DFT results

Crystal; Symmetry; Functional; Remark; Energy of mixing from InGa3As3P and InGa3As3Bi in the R3m structure [meV/atom]
In₂Ga₆As₆BiP; Pm; WC; doubtful: it includes the strain energy of another functional's geometry; 11.81